First-principles data

Pt3Tl7 (space group Im-3m) | r²SCAN (remark: doubtful) | DOS within ~0.4 eV of E_F: 0.333 states/eV per atom